According to DFT-r2SCAN, tetragonal Y2Ag3 (I4/mmm, #139) has a reflectance at 450 nm of 40 %, a reflectance at 550 nm of 45 %, a reflectance at 633 nm of 52 % and a reflectance at 650 nm of 53 %.
According to r2SCAN+rVV10, Ag4SnTe5 (I4/m) has a reflectance at 450 nm of 32 %, a reflectance at 550 nm of 45 %, a reflectance at 633 nm of 53 % and a reflectance at 650 nm of 53 %.
According to DFT-r2SCAN, orthorhombic Nb12PtAl3 (Pmmm, #47) has a reflectance at 450 nm of 58 %, a reflectance at 550 nm of 63 %, a reflectance at 633 nm of 65 % and a reflectance at 650 nm of 65 %.
According to DFT-r2SCAN, tetragonal V2MoFe (P4/mmm, #123) has a reflectance at 450 nm of 59 %, a reflectance at 550 nm of 61 %, a reflectance at 633 nm of 59 % and a reflectance at 650 nm of 58 %.
At the r2SCAN+rVV10 level, Cu2ZnGeTe3S (Cm) shows a reflectance at 450 nm of 33 %, a reflectance at 550 nm of 30 %, a reflectance at 633 nm of 29 % and a reflectance at 650 nm of 29 %.
According to DFT-r2SCAN, cubic ZrFe4Al (F-43m, #216) has a reflectance at 450 nm of 50 %, a reflectance at 550 nm of 57 %, a reflectance at 633 nm of 57 % and a reflectance at 650 nm of 56 %.
According to DFT-r2SCAN, tetragonal PrCuAl3 (I4mm, #107) has a reflectance at 450 nm of 58 %, a reflectance at 550 nm of 58 %, a reflectance at 633 nm of 57 % and a reflectance at 650 nm of 57 %.
At the DFT-r2SCAN level, Mn2Ni3Si (P63/mmc) shows a reflectance at 450 nm of 57 %, a reflectance at 550 nm of 53 %, a reflectance at 633 nm of 61 % and a reflectance at 650 nm of 63 %.